Q: What does SevenNet-0 (machine-learned potential) give for tetragonal AlLaMgPd2 (#129)?
A: The ΔE_f is -0.81 eV per atom.

Q: What does DFT-PBEsol give for tetragonal Au4Mn3 (#139) (remark: not the ground state)?
A: The ΔE_f is 0.06 eV per atom.

Q: What does DFT (r2SCAN) give for orthorhombic Si2W (#63)?
A: The ΔE_f is 0.00 eV per atom.
In experiments on Si2W (I4/mmm), the formation enthalpy is -91.8 kJ/mol.

Q: What does DFT (r2SCAN) give for cubic Ga2PdRu (#225)?
A: The ΔE_f is -0.46 eV per atom.

Q: What does r²SCAN+D3(BJ) give for YCuBi2 (P4/nmm)?
A: The ΔE_f is -0.50 eV per atom.

Task: estimate the r²SCAN+rVV10 result for trigonal C3N4Nb4W3 (#156).
Answer: ΔE_f -0.77 eV per atom

Task: estimate the optB88-vdW result for Ba3CaZn2N2Sb2 (Pm) (remark: doubtful: it includes the strain energy of another functional's geometry).
Answer: ΔE_f -0.86 eV per atom

Q: What does SG4 give for a sheet of Mo3S2Se3Te (Cm) (1 layer) (remark: doubtful: it includes the strain energy of another functional's geometry)?
A: The ΔE_f is -0.71 eV per atom.

Task: estimate the PET-OMat-S (machine-learned potential) result for rhombohedral AgPd4 (#166).
Answer: ΔE_f -0.02 eV per atom

Q: What does hybrid DFT (HSE06) give for cubic Ca6O2SiSn (#225)?
A: The ΔE_f is -1.59 eV per atom.

Task: estimate the DFT-PBEsol result for triclinic B2CdO14P2Zn5 (#1).
Answer: ΔE_f -1.96 eV per atom

Q: What does SevenNet-l3i5 (machine-learned potential) give for tetragonal AgCuLaY (#99)?
A: The ΔE_f is -0.25 eV per atom.

Q: What does hybrid DFT (HSE06) give for tetragonal AlCu4 (#87) (remark: doubtful: it includes the strain energy of another functional's geometry)?
A: The ΔE_f is -0.15 eV per atom.

Q: What does rSCAN give for tetragonal CaLaSe2 (#123)?
A: The ΔE_f is -2.24 eV per atom.

Task: estimate the DFT-PBEsol result for tetragonal AgCl5K4 (#79).
Answer: ΔE_f -1.66 eV per atom

Q: What does r²SCAN+SOC give for BaSrIn (F-43m) (remark: doubtful: it includes the strain energy of another functional's geometry)?
A: The ΔE_f is -0.35 eV per atom.

Q: What does PET-OMat-S (machine-learned potential) give for ZnN6 (C2)?
A: The ΔE_f is 0.29 eV per atom.
When ZnN6 (phase not stated) is measured, the formation enthalpy is 52 kcal/mol, or 0.322 eV/atom (298.15 K).

Q: What does DFT-PBEsol give for half-Heusler AsIrTi (#216)?
A: The ΔE_f is -0.84 eV per atom.

Q: What does DFT-PBEsol give for hexagonal Cu3Mg2Si (#194)?
A: The ΔE_f is -0.27 eV per atom.

Q: What does vdW-DF2 give for monoclinic NbTe4W (#8) (remark: doubtful: it includes the strain energy of another functional's geometry)?
A: The ΔE_f is 0.05 eV per atom.

Task: estimate the hybrid DFT (HSE06) result for orthorhombic Ag2SeSiTe2 (#36).
Answer: ΔE_f -0.21 eV per atom

Task: estimate the DFT (r2SCAN) result for MgGaAlS3Se (Cm).
Answer: ΔE_f -1.18 eV per atom

Q: What does AM05 give for orthorhombic MoSnV4 (#38) (remark: doubtful: it includes the strain energy of another functional's geometry)?
A: The ΔE_f is -0.05 eV per atom.

Q: What does PET-OMat-S (machine-learned potential) give for cubic Ag3In8Zn (#221)?
A: The ΔE_f is -0.02 eV per atom.

Task: estimate the optB88-vdW result for hexagonal AlMn3Nb2 (#194) (remark: doubtful: it includes the strain energy of another functional's geometry).
Answer: ΔE_f -0.21 eV per atom

Q: What does hybrid DFT (HSE06) give for monoclinic BiIrO4 (#14) (remark: doubtful: it includes the strain energy of another functional's geometry)?
A: The ΔE_f is -0.75 eV per atom.

Q: What does DFT-PBEsol give for orthorhombic Al4AuPdY2 (#38)?
A: The ΔE_f is -0.78 eV per atom.

Q: What does rSCAN give for orthorhombic CrMoNb (#74) (remark: doubtful: it includes the strain energy of another functional's geometry)?
A: The ΔE_f is 0.16 eV per atom.

Q: What does r²SCAN+rVV10 give for orthorhombic Pt7VZn (#44)?
A: The ΔE_f is -0.38 eV per atom.

Task: estimate the DFT (r2SCAN) result for orthorhombic Ge2Hf2Ni4Si2Zr (#44).
Answer: ΔE_f -0.82 eV per atom

Q: What does r²SCAN+D3(BJ) give for a 2D form of monoclinic Mo2Nb2S10W (#8) (layer number N = 1)?
A: The ΔE_f is -1.04 eV per atom.

Task: estimate the optB88-vdW result for hexagonal Sc2TiZn6 (#191) (remark: doubtful: it includes the strain energy of another functional's geometry).
Answer: ΔE_f -0.34 eV per atom